DFT results

CuNiAgIn (Pmm2); PBEsol (remark: doubtful); optical constant n at 589 nm 2.269
intermetallic TiMoNiRu<sub>5</sub> (Pmm2); r2SCAN (remark: doubtful: two programs disagree under PBEsol); optical constant n at 589 nm 3.854; k (589 nm) 5.275; k (193 nm) 2.620
K<sub>2</sub>CuAuF<sub>6</sub> (potassium copper gold fluoride) (I4/mmm); r2SCAN; optical constant n at 589 nm 0.721; k (589 nm) 0.885; optical constant n at 193 nm 1.479; k (193 nm) 0.284
Ti3Fe4Sn (P4/mmm); PBEsol (remark: doubtful: two programs disagree under PBEsol); optical constant n at 589 nm 4.612; k (589 nm) 3.594; k (193 nm) 2.412
TaMoN (tantalum molybdenum nitride) (P4/nmm); r2SCAN; optical constant n at 589 nm 3.622; optical constant n at 193 nm 1.584
NiPt<sub>3</sub>Si<sub>8</sub> (nickel platinum silicide) (Pm-3m), +1.2% (110) biaxial strain; PBEsol (remark: doubtful); optical constant n at 589 nm 3.558; k (589 nm) 2.150
Ag<sub>2</sub>HgSnS<sub>3</sub>Se (Cm); PBEsol; optical constant n at 589 nm 2.878; optical constant n at 193 nm 2.032; k (193 nm) 1.806
intermetallic NbWPd<sub>8</sub> (P4/m); PBEsol (remark: doubtful: two programs disagree under PBEsol); optical constant n at 589 nm 4.816
intermetallic MoRh<sub>4</sub>Cu (I422); r2SCAN (remark: doubtful: two programs disagree under PBEsol); optical constant n at 589 nm 4.086; k (589 nm) 4.146; optical constant n at 193 nm 0.920
Co<sub>3</sub>Sn<sub>2</sub>Sb (cobalt tin antimonide) (P4/mmm); PBEsol (remark: doubtful); optical constant n at 589 nm 2.710
CuNbSe3 (R-3); PBEsol (remark: doubtful: two programs disagree under PBEsol); optical constant n at 589 nm 2.306
Ba3SrNi2P2O12 (P-4m2); PBEsol; optical constant n at 589 nm 1.738; optical constant n at 193 nm 2.318; k (193 nm) 0.420
K<sub>2</sub>PdO<sub>2</sub> (potassium palladium oxide) (Cmc2<sub>1</sub>); HSE06; optical constant n at 589 nm 1.997; optical constant n at 193 nm 2.429; k (193 nm) 0.856
Zr2WSi2 (P4/mbm), +2.4% biaxial strain in the (001) plane; TM (remark: doubtful); optical constant n at 589 nm 3.611
In4Al2Sb3As3 (P-4m2), +2.4% biaxial strain in the (001) plane; M08-HX (remark: doubtful); optical constant n at 589 nm 2.962; k (589 nm) 0.000
intermetallic Rb<sub>2</sub>Al<sub>2</sub>PbSn (P4mm), constrained to the Rb<sub>2</sub>In<sub>2</sub>PbSn lattice; PBEsol; optical constant n at 589 nm 2.610; optical constant n at 193 nm 0.274; k (193 nm) 1.312
Pb4HgSeTe4 (I4/mmm); HSE06 (remark: doubtful); optical constant n at 589 nm 5.875
Pb<sub>3</sub>CdSe<sub>4</sub> (lead cadmium selenide) (Amm2), P = 4 GPa; rev-vdW-DF2 (remark: doubtful); optical constant n at 589 nm 4.947; k (589 nm) 2.515
LaIn<sub>2</sub>BiSe<sub>4</sub> (lanthanum indium bismuth selenide) (P2/m), +2.4% (010) biaxial strain; PBEsol (remark: doubtful); optical constant n at 589 nm 4.390; k (589 nm) 2.206
CsCl-type TiIr, P = 8 GPa; r2SCAN (remark: doubtful: two programs disagree under PBEsol); optical constant n at 589 nm 3.517; k (193 nm) 2.740
In<sub>5</sub>Bi<sub>3</sub>S<sub>3</sub> (indium bismuth sulfide) (Pmm2); r2SCAN (remark: doubtful); optical constant n at 589 nm 3.456
PbGe<sub>2</sub>Si<sub>5</sub> (Pmm2), P = 2 GPa; r2SCAN (remark: doubtful: the k-mesh, or the interpolation on it, may be too coarse); optical constant n at 589 nm 4.699
LaTeO (Cmce); PBEsol (remark: doubtful); optical constant n at 589 nm 2.736; k (589 nm) 1.934
Pb<sub>6</sub>S<sub>2</sub>SeTe<sub>3</sub> (C2/m), +1.5% (001) biaxial strain; HSE06 (remark: doubtful); optical constant n at 589 nm 6.043
WAlSe4 (C2/m); r2SCAN (remark: doubtful: two programs disagree under PBEsol); optical constant n at 589 nm 3.010
intermetallic MgHf<sub>4</sub>Co<sub>5</sub> (P4/mmm); r2SCAN (remark: doubtful: two programs disagree under PBEsol); optical constant n at 589 nm 3.316; k (589 nm) 2.358; optical constant n at 193 nm 1.576; k (193 nm) 2.652
intermetallic BaRhRuSn<sub>2</sub> (P4/nmm); SCAN (remark: doubtful); optical constant n at 589 nm 2.202
W3ReMn8 (P3m1); r2SCAN; optical constant n at 589 nm 2.905; optical constant n at 193 nm 0.994
body-centered cubic Nb, +0.8% (110) biaxial strain; PBEsol (remark: doubtful: two programs disagree under PBEsol); optical constant n at 589 nm 2.923 [observed: unstrained Nb (Im-3m): refractive index 2.89 (at 506 nm)]
HfZrMoSe<sub>6</sub> (hafnium zirconium molybdenum selenide) (R3); r2SCAN+D3(BJ) (remark: doubtful); optical constant n at 589 nm 3.136; k (589 nm) 2.073
Ta<sub>4</sub>FeP (tantalum iron phosphide) (P4/mcc), +2.4% (001) biaxial strain; PBEsol (remark: doubtful: two programs disagree under PBEsol); optical constant n at 589 nm 4.558; k (589 nm) 3.407; k (193 nm) 2.758
Ca3In3Sn2VO14 (P321); PBEsol (remark: doubtful: two programs disagree under PBEsol); optical constant n at 589 nm 2.411